formula  space group  system  experiment  functional  result
diamond cubic Si  Fd-3m  -  Poisson's ratio 0.22 (diamond, single crystal), Knoop hardness 1150 kgf/mm² (cubic, 298 K), longitudinal speed of sound 8433 m/s (diamond structure), transverse speed of sound 5.34 km/s, Debye temperature 650 K (diamond)  r2SCAN  Poisson's ratio νH in the Hill approximation 0.214; calculated Vickers hardness (empirical relation) 10.30 GPa; polycrystalline P-wave velocity 9.015 km s⁻¹; shear sound speed (polycrystalline) 5.439 km s⁻¹; Debye temperature derived from elastic moduli 657.1 K
CoAg  P-6m2  spins alternating (10-10) planes  -  revPBE  average volume per atom 15.0 Å³/atom